compound & system & theory & remark & IR intensity gained per cell (single-line equivalent at equal height) [km/mol] \\
\hline
amorphous InGaZnO$_4$ slab bearing 6.9 OH per square nanometer of surface & gain peak (mostly the torsion of OH bonded to Mo) in the infrared difference spectrum (after less before, reacting groups only, field normal to the surface, 20 cm-1 line width) of the step O-MoO2Cl* + H2O → O-MoO2(OH)* + HCl (earlier: MoO2Cl2 binds at O-H and loses Cl as HCl), 1.2 nm² surface cell & r2SCAN+rVV10 & not checked against measurements; one small patch, and a learned potential made the glass; the product may have lower forms & 30 \\
Si(110) with adsorbed H covering the rest of the surface & gain peak (mostly the symmetric Si-H stretch of SiH2 bonded to Cl and Si) in the infrared difference spectrum (after less before, reacting groups only, field normal to the surface, 20 cm-1 line width) of the step SiH2Cl2(g) → SiH2Cl* + Cl* (at two bonded surface atoms (bare Si and bare Si)), 1.3 nm² surface cell & r2SCAN+rVV10 & not checked against measurements; the product may have lower forms & 1.8 \\